bare CoSi2(111), ending in a Si-Co-Si trilayer, reaction BuSH → C4H8* + HS* + H* (in which further bonds part too; BuSH = butanethiol), 1.10 nm² cell, gas at 10 Pa by transition-state theory on optB88-vdW//r²SCAN+rVV10 (remark: r2SCAN+rVV10 missed its lab check on sticking probabilities; a structure isn't fully relaxed; with estimated vibrations) => log10 of the first-order rate constant for reaction of the adsorbed species, in s⁻¹, at 250 °C 4.1
an isolated pair of neutral Zr atoms, lowest electronic state found, classical scattering by the repulsive part of the potential, Zr striking Zr at rest, by laboratory energy by scalar-relativistic r²SCAN (remark: not checked against measurements) => nuclear contribution to the stopping cross section at 200 eV 474 eV Å², nuclear contribution to the stopping cross section at 600 eV 921 eV Å², nuclear contribution to the stopping cross section at 2000 eV 1680 eV Å², nuclear contribution to the stopping cross section at 6000 eV 2600 eV Å²
CH3CH(CH3)NCCH3* on Al-terminated θ-CuAl2(001) by rev-vdW-DF2 (remark: this method missed its lab check) => formation energy E_f with respect to gaseous CH4, NH3 and H2 3.23 eV
amorphous oxide with a metal composition of In:Ga:Zn = 1:2:1, Zn atom (bonded to 5 O at 1.97 to 2.28 Å), quenched, defect-free, sample ID 2 by DFT (r2SCAN) (remark: such values missed their lab check; a learned potential made the glass) => electric quadrupole interaction constant C_Q(⁶⁷Zn) 22.5 MHz, EFG tensor asymmetry 0.87
amorphous gallium-zinc oxide (1:2 Ga:Zn), Ga atom (bonded to 4 O at 1.80 to 1.90 Å) (the lower in coupling of 2 such), quenched, defect-free, sample ID 1 by HSE06 on r²SCAN geometries (remark: such values missed their lab check; a learned potential made the glass) => ⁷¹Ga quadrupolar coupling constant C_Q 15.8 MHz
clean Cu(111) surface, NH3 adsorbed on a full inhibitor layer of acetylacetone (enol) (bound by Hacac → C5H7O2* + ½ H2; 2.7 per nm²), lateral cell area 1.48 nm², under 10 Pa of gas by transition-state theory on optB88-vdW//r²SCAN+rVV10 (remark: r2SCAN+rVV10 missed its lab check on layers' densities and losses; includes a rearrangement of the surface) => lg θeq for molecular adsorption at 250 °C, with no reactions considered -7.4
amorphous SiO2 with 4.1×10¹⁴ OH/cm², reaction [C4H10O3P]* + Mo(CO)6 → [C4H10O3P]Mo(CO)5* + CO at a full inhibitor layer of butylphosphonic acid (bound by BuPO3H2 + OH* → PC4H10O3* + H2O; 3.4 per nm²), surface cell area 1.45 nm² by HSE06-D3(BJ)//r²SCAN+rVV10 (remark: not checked against measurements; one patch of a glass that a learned potential made; the slab has a lower form) => energy of the adsorbed products relative to the separated reactants 0.50 eV
polar orthorhombic (Pca21) ZrO2 with Sn on 3.12% of the cation sites and uncompensated vacancies on 3.12% of the O sites, stress-free, one quasi-random Zr31SnO62 cell by r²SCAN+rVV10 => CN_eff(Sn) 5.0, mean bond distance of Sn to its bonded neighbours 2.470 Å, CN_eff(Zr) 6.5, mean bond distance of Zr to its bonded neighbours 2.140 Å, CN_eff(O) 3.3, mean bond distance of O to its bonded neighbours 2.141 Å
gas-phase reaction Al(CH3CH(CH2)CH3)2(dmap) → AlH(CH3CH(CH2)CH3)(dmap) + CH3C(CH2)CH3, dmap: 1-dimethylamino-2-propoxide by ωB97M-V//PBE0-D3(BJ) (remark: this method missed its lab check) => enthalpy of reaction at 298 K 104.8 kJ mol⁻¹
hydroxylated α-Al2O3(0001), with 15.3 bridging OH per nm², band of the O-H stretch of weakly hydrogen-bonded OH bonded to two Al (mixed with the O-H stretch of hydrogen-bonded OH bonded to two Al; one mode per cell) at the reacting site before the step O-H* + O-MoF5* → (O)2MoF4* + HF (earlier: MoF6 binds at O-H and loses F as HF), 1.4 nm² cell by rev-vdW-DF2 (remark: not checked against measurements) => integrated IR absorption intensity per cell, polarised along the surface normal 32 km/mol
amorphous In-Ga oxide (In:Ga = 3:1), O atom (bonded to 4 In; 2.63 Å from the defect) at an O vacancy holding two H (charge +2; as one H on metal and a hydroxyl; the missing O was bonded to 1 In and 2 Ga; nearest metals In at 1.8 Å, Ga at 1.8 Å, Ga at 2.7 Å, Ga at 2.9 Å and Ga at 3.5 Å) by DFT (r2SCAN) (remark: such values missed their lab check; a learned potential made the glass) => ¹⁷O C_Q -2.34 MHz, EFG tensor asymmetry 0.89
aqueous cleavage of the Si-O bond of SiF-O at a corner of the cage Si4O6, whose other corners bear H (a cluster model of SiO2) by F⁻, 3 extra explicit H2O, [etchant] = 1 M, associative pathway by ωB97M-V/SMD//B3LYP-D4 (remark: this method missed its lab check) => electronic energy change on forming the reactant complex from the isolated reactants -22.7 kJ mol⁻¹, electronic energy of transition state 1 (silicon–fluorine bond formation) referenced to the infinitely separated reactants -26.4 kJ mol⁻¹, relative electronic energy of the adduct intermediate (separated reactants set to zero) -89.4 kJ mol⁻¹, electronic energy ΔE of the second TS (rupture of the Si–O bond) measured from the separated reactants -68.0 kJ mol⁻¹, electronic energy of the post-reactive complex measured from the reactants at infinite separation -155.6 kJ mol⁻¹
H-covered Si(001)-2×1, band of the scissor of BH2 bonded to two Ge (one mode per cell) at the reacting site after the step BH3(g) + H* → BH2* + H2(g) (at a surface Ge atom next to Ge), 2.4 nm² cell by DFT-PBEsol (remark: not checked against measurements; the product may have lower forms) => integrated IR absorption intensity per cell, polarised along the surface normal 6.9 km/mol
monoclinic hafnium dioxide, H_i-H_i pair, overall spin moment 1 μB when the defect charge is +1, 0 μB when it is 0, metastable arrangement when it is +1 by HISS (remark: one charge is never the lowest (negative U); one vibration describes it poorly; such barriers missed their lab check, and real ones can be far lower) => classical electron-capture energy barrier from the crossing of the configuration-coordinate curves, initial charge +1 0.03 eV
gas-phase reaction Rh(hfac)(CO)2 → Rh(hfac)(CO) + CO, hfac: hexafluoroacetylacetonato by PBE0-D3(BJ) => Rh-C bond distance to the departing ligand in the reactant complex 1.841 Å, total WMBO to the leaving ligand 1.02, relaxed stretching force constant of the bond being broken 329 N/m, total Bader charge of the departing ligand in the reactant complex -0.04 e, electronic dissociation energy to unrelaxed fragments 242 kJ mol⁻¹
one chromium atom on free-standing monolayer 1H-MoSe2 with a vacancy of one molybdenum and all its six selenium neighbours, at the site where it adsorbs by r²SCAN+rVV10 (remark: this method missed its lab check) => distance from the sheet's mid-plane 0.03 Å